{"compound": "tetragonal MgLuNO", "space_group": "P4/mmm", "system": "on the lattice of MgScNO", "method": "HSE12s", "calculated smallest direct gap [eV]": 1.793}
{"compound": "CaAuCu4", "space_group": "F-43m", "method": "r2SCAN", "density of states within about 0.2 eV of the Fermi level [states/eV per atom]": 0.460, "Drude plasma energy (mean over directions) [eV]": 5.249, "resistivity times mean free path, ρλ (mean over directions) [10⁻¹⁶ Ω m²]": 12.11}
{"compound": "Hg4S3Te", "space_group": "P3m1", "method": "PET-OMAD-S (machine-learned potential)", "formation energy [eV per atom]": -0.15}
{"compound": "BeAl2SiN4", "space_group": "I-42m", "method": "SevenNet-0 (machine-learned potential)", "elastic constant C44 [GPa]": 171.6, "Poisson's ratio (Hill average)": 0.259, "longitudinal speed of sound in a polycrystal [km/s]": 10.49, "transverse speed of sound in a polycrystal [km/s]": 5.986, "elastic Debye temperature [K]": 932.5}
{"compound": "beta-MnB", "method": "PBEsol+DMFT", "largest lasting moment of a d shell in the paramagnet [μB]": 1.248, "largest instantaneous moment of a d shell [μB]": 2.239, "mass enhancement of the quasiparticles": 2.982}
{"compound": "tetragonal BaMo2O4", "space_group": "I41/amd", "system": "on the lattice of CaMo2O4", "method": "r2SCAN0", "calculated smallest direct gap [eV]": 3.080, "largest spin moment on one atom [μB]": 1.755}
{"compound": "orthorhombic Ti3MoCo2", "space_group": "Fmm2", "method": "PBEsol", "remark": "without LO-TO splitting", "highest zone-center phonon frequency [cm⁻¹]": 307}
{"compound": "cubic Cs2FeCdC6N6", "space_group": "Fm-3m", "system": "at 2 GPa", "method": "PBEsol", "remark": "without LO-TO splitting", "highest zone-center phonon frequency [cm⁻¹]": 2208}
{"compound": "monoclinic Mg3BeH4F4", "space_group": "C2", "method": "r2SCAN", "remark": "doubtful: the cell and its end members may not have kept one structure", "energy of mixing from BeHF and MgHF in the I212121 structure [meV/atom]": 2.431}
{"compound": "beta1-Cu3Al", "space_group": "Fm-3m", "system": "-1% biaxial strain in the (111) plane", "method": "PET-OMat-S (machine-learned potential)", "lowest optical phonon at the zone centre (negative if imaginary) [cm⁻¹]": 154.6}
{"compound": "KRbPdH2", "space_group": "Cmcm", "method": "rev-vdW-DF2", "mean electron effective mass [electron masses]": 0.33}
{"compound": "Lu4SiGe3S4", "space_group": "I-42m", "method": "r2SCAN+SOC", "density of states within about 0.4 eV of the Fermi level [states/eV per atom]": 0.258, "energy of mixing from LuGeS and LuSiS in the P4/nmm structure [meV/atom]": 2.813}
{"compound": "trigonal SrLaNi2Sb2", "space_group": "P-3m1", "method": "r2SCAN+rVV10", "formation energy [eV per atom]": -0.86}
{"compound": "tetragonal Mg2ZnN2", "space_group": "I4/mmm", "system": "-1% uniaxial strain along [100]", "method": "TM", "volume [Å³ per atom]": 11.7}
{"compound": "tetragonal HfAgZn4", "space_group": "P4/mmm", "method": "PET-MAD-S 1.6 (machine-learned potential)", "volume [Å³ per atom]": 15.7}
{"compound": "trigonal SnGe2O6", "space_group": "P-31m", "method": "TASK", "remark": "doubtful", "hole mass (harmonic mean over directions) [m_e]": 4.105}
{"compound": "rhombohedral PtHgF6", "space_group": "R-3", "method": "PBEsol", "static dielectric constant": 7.0}
{"compound": "monoclinic K2SrNi2S4", "space_group": "C2/m", "method": "PBEsol", "net magnetic moment [μB per atom]": 0.25}
{"compound": "rhombohedral SrLa2SnO6", "space_group": "R3", "method": "LDA", "hole mass (harmonic mean over directions) [m_e]": 1.587}
{"compound": "hexagonal ScHfN", "space_group": "P-6m2", "method": "HSE06", "bulk modulus [GPa]": 138}
{"compound": "cubic HfNi3", "space_group": "Pm-3m", "system": "on the lattice of HfIr3", "method": "optB88-vdW", "remark": "doubtful: the average over energy may be far from the value at the Fermi level itself, and can even change the other way", "density of states within about 0.2 eV of the Fermi level [states/eV per atom]": 0.842}
{"compound": "ZrTe", "space_group": "P63mc", "method": "PBEsol", "calculated band gap [eV]": 0.00}
{"compound": "trigonal MgYPt2Si2", "space_group": "P-3m1", "method": "vdW-DF-C09", "remark": "doubtful: it includes the strain energy of another functional's geometry", "formation energy [eV per atom]": -0.96}
{"compound": "tetragonal Nb3Ru4Cu", "space_group": "I4/mmm", "method": "PBEsol", "elastic constant C33 [GPa]": 372.7, "elastic constant C44 [GPa]": 105.3, "Poisson's ratio (Hill average)": 0.325, "longitudinal speed of sound in a polycrystal [km/s]": 6.059, "transverse speed of sound in a polycrystal [km/s]": 3.088, "elastic Debye temperature [K]": 420.1}